Computed values

Within DFT (PBEsol), ThBN in Cmcm is found to have a logarithmic mean energy of the phonons that couple of 34.0 meV and a product of λ and the phonons' mean square energy of 711 meV².
Within DFT (PBEsol), Zr6BiSb in Pm-3 is found to have a logarithmic mean energy of the phonons that couple of 11.4 meV, a London penetration depth without defects of 74 nm, a coherence length without defects of 13 nm, a spread of the superconducting gap over the Fermi surface of 32 % and a product of λ and the phonons' mean square energy of 241 meV².
L12 ScGa3 in Pm-3m was studied in DFT (PBEsol), where its logarithmic mean energy of the phonons that couple equals 16.9 meV, its London penetration depth without defects equals 35 nm, its coherence length without defects equals 441 nm, its spread of the superconducting gap over the Fermi surface equals 13 % and its product of λ and the phonons' mean square energy equals 218 meV².
tetragonal NiZn was studied in DFT (PBEsol), where its logarithmic mean energy of the phonons that couple equals 17.0 meV and its product of λ and the phonons' mean square energy equals 48 meV².
LiIr2Ga in Fm-3m was studied in DFT (PBEsol), where its logarithmic mean energy of the phonons that couple equals 9.0 meV, its London penetration depth without defects equals 30 nm, its coherence length without defects equals 341 nm, its spread of the superconducting gap over the Fermi surface equals 75 %, its product of λ and the phonons' mean square energy equals 107 meV² and its thermodynamic critical field at 0 K equals 25 mT.
Ti2MoAl in Fm-3m was studied in DFT (PBEsol), where its logarithmic mean energy of the phonons that couple equals 20.3 meV, its London penetration depth without defects equals 66 nm, its coherence length without defects equals 545 nm and its product of λ and the phonons' mean square energy equals 247 meV².
Within DFT (PBEsol), PdAgBe4 in F-43m is found to have a logarithmic mean energy of the phonons that couple of 29.0 meV and a product of λ and the phonons' mean square energy of 614 meV².
Within DFT (PBEsol), LiZr2MoIn2 in P4/mmm is found to have a logarithmic mean energy of the phonons that couple of 12.2 meV, a London penetration depth without defects of 63 nm, a coherence length without defects of 55 nm, a spread of the superconducting gap over the Fermi surface of 80 %, a product of λ and the phonons' mean square energy of 211 meV² and a thermodynamic critical field at 0 K of 72 mT.
Within DFT (PBEsol), CaBeSi in P-6m2 is found to have a logarithmic mean energy of the phonons that couple of 28.6 meV, a London penetration depth without defects of 64 nm, a coherence length without defects of 1423 nm and a product of λ and the phonons' mean square energy of 555 meV².
BaSr2Ca in Fm-3m was studied in DFT (PBEsol), where its logarithmic mean energy of the phonons that couple equals 5.2 meV and its product of λ and the phonons' mean square energy equals 7 meV².
SrAl3Si in P4/mmm was studied in DFT (PBEsol), where its logarithmic mean energy of the phonons that couple equals 17.4 meV, its London penetration depth without defects equals 51 nm, its coherence length without defects equals 275 nm, its spread of the superconducting gap over the Fermi surface equals 37 % and its product of λ and the phonons' mean square energy equals 323 meV².
Nb2RuH in I4/mcm was studied in DFT (PBEsol), where its logarithmic mean energy of the phonons that couple equals 15.2 meV, its London penetration depth without defects equals 73 nm, its coherence length without defects equals 17 nm, its spread of the superconducting gap over the Fermi surface equals 47 % and its product of λ and the phonons' mean square energy equals 608 meV².
MoP in P63/mmc was studied in DFT (PBEsol), where its logarithmic mean energy of the phonons that couple equals 23.0 meV, its London penetration depth without defects equals 42 nm, its coherence length without defects equals 577 nm, its spread of the superconducting gap over the Fermi surface equals 83 % and its product of λ and the phonons' mean square energy equals 338 meV².
Within DFT (PBEsol), PtCuBe4 in R3m is found to have a logarithmic mean energy of the phonons that couple of 26.7 meV, a London penetration depth without defects of 43 nm, a coherence length without defects of 110 nm, a spread of the superconducting gap over the Fermi surface of 44 % and a product of λ and the phonons' mean square energy of 927 meV².
Within DFT (PBEsol), Li2IrGa3 in P-3m1 is found to have a logarithmic mean energy of the phonons that couple of 8.7 meV, a London penetration depth without defects of 54 nm, a coherence length without defects of 98 nm, a spread of the superconducting gap over the Fermi surface of 34 %, a product of λ and the phonons' mean square energy of 175 meV² and a thermodynamic critical field at 0 K of 47 mT.
ZrNb7 in R-3m was studied in DFT (PBEsol), where its logarithmic mean energy of the phonons that couple equals 12.3 meV, its London penetration depth without defects equals 53 nm, its coherence length without defects equals 11 nm, its spread of the superconducting gap over the Fermi surface equals 18 % and its product of λ and the phonons' mean square energy equals 360 meV².
Within DFT (PBEsol), K2MgPb6 in P-3m1 is found to have a logarithmic mean energy of the phonons that couple of 5.2 meV, a London penetration depth without defects of 61 nm, a coherence length without defects of 307 nm, a spread of the superconducting gap over the Fermi surface of 39 % and a product of λ and the phonons' mean square energy of 39 meV².
Within DFT (r2SCAN), Nb2GeB2 in P-6m2 is found to have a logarithmic mean energy of the phonons that couple of 23.4 meV, a London penetration depth without defects in r2SCAN of 50 nm, a coherence length without defects in r2SCAN of 1178 nm and a product of λ and the phonons' mean square energy in r2SCAN of 461 meV².
LuRu2Si2 in I4/mmm was studied in DFT (PBEsol), where its logarithmic mean energy of the phonons that couple equals 17.9 meV and its product of λ and the phonons' mean square energy equals 198 meV².
TiTaRu2 in Fm-3m was studied in DFT (PBEsol), where its logarithmic mean energy of the phonons that couple equals 16.3 meV, its London penetration depth without defects equals 53 nm, its coherence length without defects equals 41 nm, its spread of the superconducting gap over the Fermi surface equals 56 % and its product of λ and the phonons' mean square energy equals 270 meV².
YSn2 in Cmmm was studied in DFT (PBEsol), where its logarithmic mean energy of the phonons that couple equals 10.7 meV, its London penetration depth without defects equals 49 nm, its coherence length without defects equals 2811 nm and its product of λ and the phonons' mean square energy equals 71 meV².
HfZr2N3 in P-3m1 was studied in DFT (PBEsol), where its logarithmic mean energy of the phonons that couple equals 30.4 meV, its London penetration depth without defects equals 30 nm, its coherence length without defects equals 108 nm, its spread of the superconducting gap over the Fermi surface equals 42 % and its product of λ and the phonons' mean square energy equals 1111 meV².
Within DFT (PBEsol), rock-salt YS in Fm-3m is found to have a logarithmic mean energy of the phonons that couple of 15.9 meV, a London penetration depth without defects of 36 nm, a coherence length without defects of 305 nm, a spread of the superconducting gap over the Fermi surface of 60 % and a product of λ and the phonons' mean square energy of 230 meV².
Within DFT (PBEsol), TiNbRu2 in Fm-3m is found to have a logarithmic mean energy of the phonons that couple of 15.8 meV, a London penetration depth without defects of 64 nm, a coherence length without defects of 9 nm, a spread of the superconducting gap over the Fermi surface of 28 % and a product of λ and the phonons' mean square energy of 441 meV².
Within DFT (PBEsol), LiCu2Sn in P6_3/mmc is found to have a logarithmic mean energy of the phonons that couple of 14.3 meV and a product of λ and the phonons' mean square energy of 87 meV².
Th2Tl in I4/mcm was studied in DFT (PBEsol), where its logarithmic mean energy of the phonons that couple equals 7.3 meV, its London penetration depth without defects equals 66 nm, its coherence length without defects equals 822 nm and its product of λ and the phonons' mean square energy equals 34 meV².
rock-salt LuBi in Fm-3m was studied in DFT (PBEsol), where its logarithmic mean energy of the phonons that couple equals 10.1 meV and its product of λ and the phonons' mean square energy equals 19 meV².
Within DFT (PBEsol), CaRh2 in Fd-3m is found to have a logarithmic mean energy of the phonons that couple of 11.5 meV, a London penetration depth without defects of 71 nm, a coherence length without defects of 8 nm, a spread of the superconducting gap over the Fermi surface of 16 % and a product of λ and the phonons' mean square energy of 261 meV².
Ra3Au2 in P4/mbm was studied in DFT (PBEsol), where its logarithmic mean energy of the phonons that couple equals 4.8 meV and its product of λ and the phonons' mean square energy equals 6 meV².
PtBi2 in P-3m1 was studied in DFT (PBEsol), where its logarithmic mean energy of the phonons that couple equals 4.6 meV, its London penetration depth without defects equals 38 nm, its coherence length without defects equals 153 nm, its spread of the superconducting gap over the Fermi surface equals 27 % and its product of λ and the phonons' mean square energy equals 55 meV².
Within DFT (PBEsol), beta-Ti3Au in Pm-3n is found to have a logarithmic mean energy of the phonons that couple of 22.0 meV, a London penetration depth without defects of 66 nm, a coherence length without defects of 1002 nm and a product of λ and the phonons' mean square energy of 227 meV².
CaTaN2 in R-3m was studied in DFT (PBEsol), where its logarithmic mean energy of the phonons that couple equals 23.3 meV, its London penetration depth without defects equals 50 nm, its coherence length without defects equals 41 nm, its spread of the superconducting gap over the Fermi surface equals 28 % and its product of λ and the phonons' mean square energy equals 1222 meV².